4H-CSi (space group No. 186), Si-site vacancy complexed with a S atom occupying a C lattice site, 4H polytype, charge -1, spin 1/2, on the hexagonal site of C and the quasi-cubic site of Si, about C1 symmetry, nucleus: Si with 4 C at 1.84 to 1.89 Å, 1.84 Å from the atom with the most spin by PBEsol on HSE06 geometries → Voronoi atomic spin population ρ 0.012 electrons
monoclinic HfO2 (space group P21/c), W on Hf's site next to a vacancy of O, charge 0, spin 1, on the O site with 4 Hf at a mean 2.20 Å, about C1 symmetry, nucleus: Hf with 7 O at 2.04 to 2.27 Å, 3.33 Å from the atom with the most spin by r²SCAN on HSE06 geometries → Voronoi atomic spin population ρ 0.004 electrons